First-principles data

r²SCAN+rVV10 run on C4H6ClLiN2 (space group Pca21) finished: vibrational free energy (50 K) = 186 meV/atom, vibrational free energy (100 K) = 184 meV/atom, vibrational free energy (200 K) = 173 meV/atom, vibrational free energy (298 K) = 158 meV/atom, vibrational free energy (600 K) = 85 meV/atom, vibrational free energy (1000 K) = -51 meV/atom
DFT (r2SCAN) run on tetragonal BeCdSn2P4 (space group I-4, tetragonal) finished: vibrational free energy (50 K) = 46 meV/atom, vibrational free energy (100 K) = 42 meV/atom, vibrational free energy (200 K) = 27 meV/atom, vibrational free energy (298 K) = 3 meV/atom, vibrational free energy (600 K) = -110 meV/atom, vibrational free energy (1000 K) = -319 meV/atom
r²SCAN+U run on monoclinic GaMoO3 (space group C2/c, monoclinic) finished: vibrational free energy (50 K) = 69 meV/atom, vibrational free energy (100 K) = 68 meV/atom, vibrational free energy (200 K) = 59 meV/atom, vibrational free energy (298 K) = 44 meV/atom, vibrational free energy (600 K) = -40 meV/atom, vibrational free energy (1000 K) = -206 meV/atom
DFT (r2SCAN) run on rhombohedral Ba2Sr(BO3)2 (space group R-3m, rhombohedral) finished: vibrational free energy (50 K) = 79 meV/atom, vibrational free energy (100 K) = 77 meV/atom, vibrational free energy (200 K) = 64 meV/atom, vibrational free energy (298 K) = 45 meV/atom, vibrational free energy (600 K) = -50 meV/atom, vibrational free energy (1000 K) = -228 meV/atom
r²SCAN+rVV10 run on rhombohedral Bi3ScS6 (space group R-3, rhombohedral) finished: vibrational free energy (50 K) = 30 meV/atom, vibrational free energy (100 K) = 24 meV/atom, vibrational free energy (200 K) = 2 meV/atom, vibrational free energy (298 K) = -30 meV/atom, vibrational free energy (600 K) = -173 meV/atom, vibrational free energy (1000 K) = -422 meV/atom
DFT (r2SCAN) run on monoclinic lithium trihydrogen selenite (Li(H2SeO3)(HSeO3)) (space group Pc, monoclinic) finished: vibrational free energy (50 K) = 124 meV/atom, vibrational free energy (100 K) = 122 meV/atom, vibrational free energy (200 K) = 113 meV/atom, vibrational free energy (298 K) = 98 meV/atom, vibrational free energy (600 K) = 24 meV/atom, vibrational free energy (1000 K) = -123 meV/atom
DFT (r2SCAN) run on Sr2MgMoO6 (space group P21/c) finished: vibrational free energy (50 K) = 62 meV/atom, vibrational free energy (100 K) = 60 meV/atom, vibrational free energy (200 K) = 49 meV/atom, vibrational free energy (298 K) = 31 meV/atom, vibrational free energy (600 K) = -62 meV/atom, vibrational free energy (1000 K) = -242 meV/atom
r²SCAN+rVV10 run on monoclinic RbFeSe2 (space group C2/c, monoclinic) finished: vibrational free energy (50 K) = 24 meV/atom, vibrational free energy (100 K) = 17 meV/atom, vibrational free energy (200 K) = -10 meV/atom, vibrational free energy (298 K) = -48 meV/atom, vibrational free energy (600 K) = -208 meV/atom, vibrational free energy (1000 K) = -479 meV/atom
DFT (r2SCAN) run on KCuO (space group I4/mmm) finished: vibrational free energy (50 K) = 44 meV/atom, vibrational free energy (100 K) = 40 meV/atom, vibrational free energy (200 K) = 23 meV/atom, vibrational free energy (298 K) = -4 meV/atom, vibrational free energy (600 K) = -127 meV/atom, vibrational free energy (1000 K) = -346 meV/atom
DFT (r2SCAN) run on BaAlSi4O3N5 (space group Cmc21) finished: vibrational free energy (50 K) = 100 meV/atom, vibrational free energy (100 K) = 98 meV/atom, vibrational free energy (200 K) = 92 meV/atom, vibrational free energy (298 K) = 80 meV/atom, vibrational free energy (600 K) = 15 meV/atom, vibrational free energy (1000 K) = -122 meV/atom
DFT (r2SCAN) run on tetragonal Zn2PdO4 (space group P4_122, tetragonal) finished: vibrational free energy (50 K) = 66 meV/atom, vibrational free energy (100 K) = 65 meV/atom, vibrational free energy (200 K) = 56 meV/atom, vibrational free energy (298 K) = 40 meV/atom, vibrational free energy (600 K) = -44 meV/atom, vibrational free energy (1000 K) = -212 meV/atom
r²SCAN+rVV10 run on tetragonal KAlTe2 (space group I4/mcm, tetragonal) finished: vibrational free energy (50 K) = 25 meV/atom, vibrational free energy (100 K) = 19 meV/atom, vibrational free energy (200 K) = -7 meV/atom, vibrational free energy (298 K) = -43 meV/atom, vibrational free energy (600 K) = -199 meV/atom, vibrational free energy (1000 K) = -464 meV/atom
DFT (r2SCAN) run on monoclinic NaCu2(SeO4)2(OH)2 (space group C2/m, monoclinic) finished: vibrational free energy (50 K) = 99 meV/atom, vibrational free energy (100 K) = 97 meV/atom, vibrational free energy (200 K) = 87 meV/atom, vibrational free energy (298 K) = 70 meV/atom, vibrational free energy (600 K) = -13 meV/atom, vibrational free energy (1000 K) = -175 meV/atom
r²SCAN+rVV10 run on orthorhombic yttrium(III) selenide (Y2Se3) (space group Fddd, orthorhombic) finished: vibrational free energy (50 K) = 26 meV/atom, vibrational free energy (100 K) = 21 meV/atom, vibrational free energy (200 K) = -1 meV/atom, vibrational free energy (298 K) = -34 meV/atom, vibrational free energy (600 K) = -180 meV/atom, vibrational free energy (1000 K) = -433 meV/atom
DFT (r2SCAN) run on monoclinic TlBSe3 (space group Cc, monoclinic) finished: vibrational free energy (50 K) = 36 meV/atom, vibrational free energy (100 K) = 29 meV/atom, vibrational free energy (200 K) = 2 meV/atom, vibrational free energy (298 K) = -35 meV/atom, vibrational free energy (600 K) = -188 meV/atom, vibrational free energy (1000 K) = -449 meV/atom
DFT (r2SCAN) run on B1 potassium fluoride finished: vibrational free energy (50 K) = 30 meV/atom, vibrational free energy (100 K) = 27 meV/atom, vibrational free energy (200 K) = 9 meV/atom, vibrational free energy (298 K) = -20 meV/atom, vibrational free energy (600 K) = -152 meV/atom, vibrational free energy (1000 K) = -387 meV/atom